Ti₂HfN₄ (space group C2/m, monoclinic) | PET-MAD, harmonic, on a structure that the potential relaxed and DFT didn't | MLIP-predicted lowest ω_opt(Γ) (< 0 if imaginary) 167 cm^-1 | highest zone-centre mode wavenumber from an ML force field neglecting LO/TO splitting 812 cm^-1 | MLIP-predicted frequency of the softest cell-doubling mode (negative for an unstable mode) 67 cm^-1 | wavenumber of the largest imaginary mode from a machine-learned force field (written as negative, 0 if absent) 0 cm^-1 | MLIP maximum phonon frequency 881 cm^-1 | MLIP-predicted mean phonon wavenumber 421 cm^-1
VBi₂Te₅ (space group C2/m, monoclinic) | r2SCAN+rVV10 | calculated smallest direct gap 0.56 eV
Pd₅Si₂F₂ (space group P2₁, monoclinic) | DFT-r2SCAN | volume per atom 16 A^3/atom
In₂S₃ (space group Fddd, orthorhombic) | r2SCAN+rVV10 | density 4.78 g/cm3 | cohesive energy of the solid 3.65 eV per atom [measured: In2S3 (I41/amd): cohesive energy 3.45 eV per atom (heats of formation); In2S3 (β, I41/amd): density 4.63 g/cm³ (300 K)]
CoZnSr₂O₄ (space group Pmc2₁, orthorhombic) | r2SCAN+U | density 5.49 g/cm3 | energy above the convex hull of competing phases -1 meV atom⁻¹
MoIn₃O₆ (space group R3, rhombohedral), start: HSE06 | DFT (HSE06) | HSE06 starting-point band gap for G0W0 0.94 eV
HfLa₂O₄ (space group I4/mmm, tetragonal) | DFT-r2SCAN | calculated band-gap energy 0.9 eV
RhMnSi(210) (space group Pnma, orthorhombic) | DFT-r2SCAN | work function Φ 4.8 eV
La2YRuO6 (space group P21/c) | DFT-r2SCAN | E_form -3.0 eV per atom
BeSc3C2F3 (space group P63mc) | DFT-r2SCAN | E_form -2.2 eV per atom
InSc₂Ba₃LiAs₂O₅(103) (space group I-4m2, tetragonal) | DFT-r2SCAN (remark: may be polar) | surface energy per unit area 0.9 J/m2
CrScF₅ (space group C2/c, monoclinic) | r2SCAN+U | E_form -3.6 eV per atom
In₂CoY (space group Pmma, orthorhombic), double counting: fixed, bands: r2scan, kelvin: 600 | r2SCAN+DMFT at 600 K with a fixed double counting, paramagnetic | DMFT-calculated electronic gap of the paramagnet 0.0 eV
Sn₃Na₂S₄ (space group R-3m, rhombohedral) | r2SCAN+rVV10 | density 4.15 g/cm3 | energy above the convex hull of competing phases 283 meV atom⁻¹ | cohesive energy of the solid 3.31 eV per atom | density of states at the Fermi energy 0.01 per eV per atom
Li2Ni5MnO8 (space group P4122) | r2SCANh (remark: the magnetic order is undecided) | maximum on-site magnetic moment 2.63 μ_B | magnetization 0.25 T | energetic preference for ferromagnetism over the lowest-lying alternative ordering -64 meV per magnetic atom
Be₄P₂S (space group P4₂/nmc, tetragonal) | DFT-HSE06 | calculated smallest direct gap 1.46 eV
ScF3 (space group P-62c) | DFT-r2SCAN | calculated band-gap energy 6.6 eV
MnGeS₃ (space group C222₁, orthorhombic) | DFT-r2SCAN | volume per atom 23 A^3/atom
AlGa₂SbTe₆ (space group P1, triclinic) | r2SCAN+rVV10 | energy above the convex hull of competing phases 30 meV atom⁻¹
PtPd₂V₂ (space group Immm, orthorhombic) | PBEsol+DMFT at 600 K with a fixed double counting | spectral weight on magnetic ions normalised to the total at the poorer edge of the DMFT energy gap, assigned 0 if there is no gap or a broad band sets it 0.00 %
D023 ZrAl3 (space group I4/mmm) | the RPA on formation and cohesion (on r2SCAN's orbitals) | E_coh (RPA) 4.42 eV per atom
Ba3RhNb4O15 (space group P4/mbm), double counting: following, bands: r2scan, kelvin: 600 | r2SCAN+DMFT at 600 K | spectral weight on magnetic ions normalised to the total at the poorer edge of the DMFT energy gap, assigned 0 if there is no gap or a broad band sets it 0.00 %
GaPdS₃ (space group P2/m, monoclinic) | r2SCAN+rVV10 | volume per atom 21 A^3/atom
InZn₃Cu₃ (space group P2₁/m, monoclinic) | DFT-r2SCAN | density 8.36 g/cm3 | energy above the convex hull of competing phases 26 meV atom⁻¹ | cohesive energy of the solid 2.72 eV per atom | density of states at the Fermi energy 0.26 per eV per atom
Ti2RhCu2Ge2Si2 (space group P4/mmm) | DFT-r2SCAN | volume per atom 14 A^3/atom
PdCoGe (space group Pnma, orthorhombic) | DFT-r2SCAN | shear modulus μ 54 GPa | elastic modulus 147 GPa
Fe₂Y₃Si₄ (space group Amm2, orthorhombic) | DFT-r2SCAN | density 4.93 g/cm3 | energy above the convex hull of competing phases 73 meV atom⁻¹ | cohesive energy of the solid 5.13 eV per atom | density of states at the Fermi energy 0.44 per eV per atom
HfCu₃O₅ (space group P2₁, monoclinic) | DFT-r2SCAN | density 7.71 g/cm3 | energy above the convex hull of competing phases 38 meV atom⁻¹ | cohesive energy of the solid 5.33 eV per atom
Hg₃SeS₂ (space group Cc, monoclinic) | HSEsol | total magnetic moment per atom 0.0 μB/atom
Cs2MgNbTe4 (space group I-42m), double counting: fixed, bands: pbesol, kelvin: 600 | PBEsol+DMFT at 600 K with a fixed double counting | spectral weight on magnetic ions normalised to the total at the poorer edge of the DMFT energy gap, assigned 0 if there is no gap or a broad band sets it 0.00 %
Re2Ru3Os3Ir4 (space group Amm2) | DFT-r2SCAN | total magnetic moment per atom 0.0 μB/atom
TiCrPt₂O₆ (space group P-1, triclinic) | r2SCAN+U | volume per atom 11 A^3/atom